Q: What does r2SCAN+rVV10 give for orthorhombic GeAs2S5 in Pba2?
A: The density is 3.31 g/cm³, the energy above competing phases is 56 meV/atom and the cohesive energy is 3.40 eV/atom.

Q: What does r2SCAN meta-GGA give for orthorhombic FeGaO3?
A: The bulk modulus is 192 GPa.
Experimentally, FeGaO3 (Pna21) has a bulk modulus of 226 GPa (Pc2_1n).

Q: What does r2SCAN+U give for LiCaFeF6 in P-31c?
A: The shear modulus is 33 GPa and the Young's modulus is 85 GPa.

Q: What does r2SCAN meta-GGA give for cubic Nb3CrFe2C in Fd-3m?
A: The formation energy is -0.2 eV/atom.

Task: estimate the r2SCAN meta-GGA result for monoclinic Lu2RuO6 in Pc.
Answer: volume 12 Å³/atom

Task: estimate the r2SCAN+rVV10 result for rhombohedral CuSnP in R-3m.
Answer: formation energy 0.0 eV/atom

Task: estimate the r2SCAN meta-GGA result for rhombohedral CrRu4 in R-3m.
Answer: magnetic moment 0.0 μB/atom

Task: estimate the r2SCAN meta-GGA result for a (1 0 0)-oriented surface of tetragonal MgZrN2 in I41/amd.
Answer: surface energy 1.3 J/m2

Q: What does r2SCAN+rVV10 give for rhombohedral Hf2Se5 in R-3m?
A: The formation energy is -1.1 eV/atom.

Q: What does r2SCAN meta-GGA give for rhombohedral Mn2Cu3Ga in R-3m?
A: The density is 7.72 g/cm³, the energy above competing phases is -46 meV/atom, the cohesive energy is 3.67 eV/atom and the states at Fermi level is 0.10 per eV per atom.

Task: estimate the r2SCAN meta-GGA result for a (0 0 1)-oriented surface of scheelite-type CaMoO4 in I41/a.
Answer: surface energy 0.6 J/m2

Q: What does r2SCAN+rVV10 give for monoclinic RuSiO5 in C2/m?
A: The volume is 14 Å³/atom.